Simulation summary

CuCa₂GeSi₂ [Fmmm, no. 69]; r2SCAN; PDOS(EF) of calcium 3d orbitals per eV per atom of Ca 0.14; PDOS(EF) of copper 3d orbitals per eV per atom of Cu 0.032; PDOS(EF) of germanium 4s orbitals per eV per atom of Ge 0.002; PDOS(EF) of germanium 4p orbitals per eV per atom of Ge 0.10; PDOS(EF) of silicon 3p orbitals per eV per atom of Si 0.14
Ru₅Ta₃ [Cmmm, no. 65]; r2SCAN; PDOS(EF) of tantalum 5d orbitals per eV per atom of Ta 0.29; PDOS(EF) of ruthenium 4d orbitals per eV per atom of Ru 0.60
In₃Y₂Ba [P4/mmm, no. 123]; r2SCAN; PDOS(EF) of barium 5d orbitals per eV per atom of Ba 0.66; PDOS(EF) of yttrium 4d orbitals per eV per atom of Y 0.83; PDOS(EF) of indium 5s orbitals per eV per atom of In 0.056; PDOS(EF) of indium 5p orbitals per eV per atom of In 0.35
InZn₂PdLa [Imm2, no. 44]; r2SCAN; PDOS(EF) of lanthanum 5d orbitals per eV per atom of La 1.05; PDOS(EF) of lanthanum 4f orbitals per eV per atom of La 0.12; PDOS(EF) of palladium 4d orbitals per eV per atom of Pd 0.25; PDOS(EF) of zinc 3d orbitals per eV per atom of Zn 0.012; PDOS(EF) of indium 5s orbitals per eV per atom of In 0.057; PDOS(EF) of indium 5p orbitals per eV per atom of In 0.85
Al₃GaAu₂ [P4̄m2, no. 115]; r2SCAN; PDOS(EF) of gold 5d orbitals per eV per atom of Au 0.054; PDOS(EF) of gallium 4s orbitals per eV per atom of Ga 0.039; PDOS(EF) of gallium 4p orbitals per eV per atom of Ga 0.35; PDOS(EF) of aluminum 3p orbitals per eV per atom of Al 0.30
BiCa₂ [P4/nmm, no. 129]; r²SCAN+rVV10; PDOS(EF) of calcium 3d orbitals per eV per atom of Ca 0.10; PDOS(EF) of bismuth 6s orbitals per eV per atom of Bi 0.008; PDOS(EF) of bismuth 6p orbitals per eV per atom of Bi 0.049
SnLa₆Sb₅ [C2/m, no. 12]; r²SCAN+rVV10; PDOS(EF) of lanthanum 5d orbitals per eV per atom of La 0.31; PDOS(EF) of lanthanum 4f orbitals per eV per atom of La 0.089; PDOS(EF) of tin 5s orbitals per eV per atom of Sn 0.002; PDOS(EF) of tin 5p orbitals per eV per atom of Sn 1.96; PDOS(EF) of antimony 5s orbitals per eV per atom of Sb 0.003; PDOS(EF) of antimony 5p orbitals per eV per atom of Sb 0.35
Pt₂LaSrAs₂ [P3̄m1, no. 164]; r2SCAN; PDOS(EF) of strontium 4d orbitals per eV per atom of Sr 0.091; PDOS(EF) of lanthanum 5d orbitals per eV per atom of La 0.16; PDOS(EF) of lanthanum 4f orbitals per eV per atom of La 0.042; PDOS(EF) of platinum 5d orbitals per eV per atom of Pt 0.18; PDOS(EF) of arsenic 4s orbitals per eV per atom of As 0.019; PDOS(EF) of arsenic 4p orbitals per eV per atom of As 0.21
Ga₃InBa₂ [Cm, no. 8]; r2SCAN; PDOS(EF) of barium 5d orbitals per eV per atom of Ba 0.13; PDOS(EF) of indium 5s orbitals per eV per atom of In 0.023; PDOS(EF) of indium 5p orbitals per eV per atom of In 0.12; PDOS(EF) of gallium 4s orbitals per eV per atom of Ga 0.033; PDOS(EF) of gallium 4p orbitals per eV per atom of Ga 0.12
In₅CuLa [P4/mmm, no. 123]; r2SCAN; PDOS(EF) of lanthanum 5d orbitals per eV per atom of La 0.49; PDOS(EF) of lanthanum 4f orbitals per eV per atom of La 0.16; PDOS(EF) of copper 3d orbitals per eV per atom of Cu 0.13; PDOS(EF) of indium 5s orbitals per eV per atom of In 0.10; PDOS(EF) of indium 5p orbitals per eV per atom of In 0.32
TiZr₃Sc₃N₈ [R3̄m, no. 166]; r2SCAN; PDOS(EF) of scandium 3d orbitals per eV per atom of Sc 0.20; PDOS(EF) of zirconium 4d orbitals per eV per atom of Zr 0.25; PDOS(EF) of titanium 3d orbitals per eV per atom of Ti 0.075; PDOS(EF) of nitrogen 2p orbitals per eV per atom of N 0.040
Ga₃Ca₃Si₂ [Cmcm, no. 63]; r2SCAN; PDOS(EF) of calcium 3d orbitals per eV per atom of Ca 0.36; PDOS(EF) of gallium 4s orbitals per eV per atom of Ga 0.028; PDOS(EF) of gallium 4p orbitals per eV per atom of Ga 0.29; PDOS(EF) of silicon 3p orbitals per eV per atom of Si 0.14
GaRh₄Ni₄ [I4/mmm, no. 139]; r2SCAN; PDOS(EF) of nickel 3d orbitals per eV per atom of Ni 1.32; PDOS(EF) of rhodium 4d orbitals per eV per atom of Rh 1.29; PDOS(EF) of gallium 4s orbitals per eV per atom of Ga 0.082; PDOS(EF) of gallium 4p orbitals per eV per atom of Ga 0.17
InRh₅Mg₄ [P4/mmm, no. 123]; r2SCAN; PDOS(EF) of rhodium 4d orbitals per eV per atom of Rh 0.54; PDOS(EF) of indium 5s orbitals per eV per atom of In 0.029; PDOS(EF) of indium 5p orbitals per eV per atom of In 0.25
AgNiSc₂ [P4/mmm, no. 123]; r2SCAN; PDOS(EF) of scandium 3d orbitals per eV per atom of Sc 0.76; PDOS(EF) of nickel 3d orbitals per eV per atom of Ni 0.52; PDOS(EF) of silver 4d orbitals per eV per atom of Ag 0.081
Sc₈OSe₄S₃ [R3̄m, no. 166]; r2SCAN; PDOS(EF) of scandium 3d orbitals per eV per atom of Sc 0.65; PDOS(EF) of oxygen 2p orbitals per eV per atom of O 0.052; PDOS(EF) of selenium 4p orbitals per eV per atom of Se 0.053; PDOS(EF) of sulfur 3p orbitals per eV per atom of S 0.022